Computed values

Crystal, Space group, Case, Method, Remark, Result, experimental value
Mg2Si2As3P, C2, -, r2SCAN+rVV10, -, volume per atom 22.5 Å³ per atom, -
Hf2CS MAX phase, P63/mmc, -, "r2SCAN, for the best-conducting or the mean polarisation", above a zero of ε1 at 0.84 eV that is too damped to count, energy of the first plasmon for the polarisation of highest conductivity or averaged over polarisations 21.56 eV, -
HgAg2SiTe3Se(11-1) slab, Cm, -, r2SCAN+rVV10, -, surface formation energy 0.38 J/m^2, -
InCd2NaTe4, I-42m, -, DD-r2SCANH with spin-orbit coupling, -, "DD-r²SCANH direct–fundamental gap difference E_g,dir − E_g 0.00 eV", -
La3Ti4O12, Amm2, -, G0W0 from r2SCAN, -, G0W0/r2SCAN relative band narrowing at E_F -1 %; G0W0 occupied bandwidth (r2SCAN starting point) 0.29 eV; G_0W_0(r²SCAN) QP spectral weight Z at the Fermi energy 0.532, -
Cd4TeSe3, P-43m, -, "a photodiode's simulation (drift-diffusion, with HSE06's gap and AMSET on r2SCAN's bands)", -, photodetector bandwidth 13.74 GHz; product of 3 dB bandwidth and QE 13.74 GHz; photodiode saturation current density 936.1 A/cm²; photodiode quantum efficiency (QE) at 670 nm 100 %, -
rutile iron(II) fluoride, -, -, r2SCAN+U, -, E_form -2.54 eV atom⁻¹, formation enthalpy -711.3 kJ/mol (298 K)
Sc5SbTe5, Cm, -, r2SCAN, -, calculated band gap E_g 0.00 eV, -
CaNa6Br8, Fm-3m, -, HSE06, -, total magnetic moment per atom 0.00 μB/atom, -
Cr2GaC MAX phase, P63/mmc, no spin, r2SCAN, -, volume per atom 10.9 Å³ per atom, -
InSiS3, P-31m, "temperature: 300, grain: 100", Boltzmann equation in the hybrid HSE06+D3, -, "HSE06-BTE ⟨κ_l⟩ at 300 K 5.49 W/mK; lowest principal lattice thermal conductivity (LTC) at 300 K from an HSE06 phonon BTE calculation 2.74 W/mK; ratio of κ_L along the most conductive direction to that along the least conductive at 300 K (Boltzmann transport, HSE06) 2.51; mean relative phonon linewidth at 300 K (BTE, HSE06) 1.97 %; relative coherence contribution to the lattice thermal conductivity at 300 K (BTE, HSE06) 2.93 %; direction-averaged κ_L for 100 nm grains at 300 K from the HSE06 phonon BTE 2.89 W/mK", -
ScVO8S2, P21/c, -, Boltzmann equation in r2SCAN, -, "ratio of coherence conductivity κ_c to total lattice thermal conductivity κ_L at 300 K (BTE with the r2SCAN functional) 26.32 %; ratio of maximum to minimum directional lattice thermal conductivity at 300 K from the Boltzmann transport equation with the r2SCAN functional 1.52; κ_lat along the lowest-conductivity axis (T = 300 K, BTE, r²SCAN) 1.46 W/mK; mean relative spectral width of the phonon modes at 300 K from Boltzmann transport theory at the r²SCAN level 2.82 %; orientation-averaged phonon thermal conductivity at 300 K from r²SCAN Boltzmann transport calculations 1.77 W/mK", -
ZnRu3Nb2, Cmmm, -, r2SCAN, -, volume per atom 15.0 Å³ per atom, -
Rh12Ca2Sb7(11-20) slab, P-6, -, r2SCAN, -, surface formation energy 1.40 J/m^2, -
RhFeLaSi2, P4/nmm, spin-unpolarized, r2SCAN, -, crystal density 6.92 g/cc; atomisation energy per atom 5.46 eV atom⁻¹; density of states at the Fermi level 0.522 per eV per atom, -
Ca5Si2N6(11-2) slab, C2/m, -, r2SCAN, -, surface formation energy 1.02 J/m^2, -